Simulation summary

r2SCAN on r2SCAN+rVV10 geometries run on dried amorphous SiO2, with strained, exposed Si and 1.4 free OH per nm², C atom (in C4H8O; bonded to 3 H and C) of reacted butanal (inserted into a surface Si-O bond), coverage 0.69 per nm² (remark: one small patch, and a learned potential made the glass; the surface is metastable, as it has a lower form; other products may be lower) finished: Bader charge of C (ground state) = 0.04 e, Bader charge of C (with the core hole, counting its charge) = -1.10 e, adsorbate's gain of Bader electrons with the core hole (which overstates the charge transfer) = 0.07
optB88-vdW//rev-vdW-DF2 run on reaction Mo(N(CH3)2)* + H* → Mo* + HN(CH3)2* on Mo(110) (remark: this method puts whole depositions too far uphill) finished: reaction energy (each species adsorbed separately) = 0.60 eV